First-principles data

At the DFT-PBE level, the (001) surface of ZrTa2C3 [Immm] (19.3 Å film) shows a surface energy σ of 3.6 J/m^2. At the r2SCAN+D3(BJ) level, a two-dimensional (2D) nanosheet of monoclinic BiSbSeTe₂ [P2/m, monoclinic] (3 layers) shows a reciprocal of the direction-averaged inverse hole effective mass of 1.214 m_e.